Computed values

1. Si vacancy near the interface of nitrided SiO2 on 4H-SiC(11-20), 4H-SiC side, 2.2 Å from interface no. 1: HSE06 (remark: one site in one model; a nearby site is lower; a lower state of another sort isn't counted; this method missed its lab check) transition level above valence band of 4H-SiC (-2/-3) 2.94 eV